Sn substituting for Sb in CrSb2 [Pnnm] (1 in 16) was studied in SCAN (remark: not the ground state), where its N(E) within ~0.4 eV of E_F equals 0.275 states/eV per atom, its spin polarization around the Fermi energy equals -3.51 %, its total spin moment m_s of the cell equals 25.34 Bohr magnetons and its maximum local spin moment equals 3.372 Bohr magnetons. Substitutional F on the N site in trigonal Ti3CN2 [P-3m1] (1 out of 8) was studied in GGA-PBE, where its N(E) within ~0.4 eV of E_F equals 0.381 states/eV per atom.